Computed values

## SiPd [P63/mmc]
GGA-PBEsol results
ΔH_f: -0.5 eV/atom
observed: SiPd (Pnma): formation enthalpy = -57.8 kJ/mol

## Au2GeS3 [Cc]
GGA-PBEsol results
ΔH_f: -0.1 eV/atom

## cryolite-type Na3GdBr6 [P21/c]
PBE+U results
ΔH_f: -2.0 eV/atom

## cubic perovskite LaGaO3
r²SCAN results
remark: doubtful: it includes the strain energy of another functional's geometry
ΔH_f: -3.0 eV/atom

## magnesium tungsten oxide MgWO4 [I41/amd]
TPSS results
remark: doubtful: it includes the strain energy of another functional's geometry
ΔH_f: -2.3 eV/atom
observed: MgWO4 (P2/c): formation enthalpy = -366.3 kcal/mol, or -2.647 eV/atom (298 K)

## Pb3HfTi2Se9 [Cmmm]
r²SCAN results
ΔH_f: -0.8 eV/atom

## scandium manganese nickel germanide Sc4Mn2Ni2Ge3 [Cmcm]
GGA-PBE results
ΔH_f: -0.5 eV/atom

## ordered In0.5Al0.5Sb [R-3m]
WC results
remark: doubtful: it includes the strain energy of another functional's geometry
ΔH_f: 0.0 eV/atom

## ordered LiTa0.5Nb0.5O3 [R3], ordered R3 structure with 23% unlike-atom pairs
GGA-PBEsol results
ΔH_f: -2.6 eV/atom

## tantalum telluride Ta3Te2 [Aem2]
MACE-MPA-0 (machine-learned potential) results
ΔH_f: -0.2 eV/atom

## eta-Cu2In
SevenNet-l3i5 (machine-learned potential) results
ΔH_f: 0.1 eV/atom
observed: formation enthalpy = -24 kJ/mol (η)

## scandium indium gallium oxide ScInGa2O6 [Cm]
GGA-PBE results
remark: doubtful: it includes the strain energy of another functional's geometry
ΔH_f: -2.1 eV/atom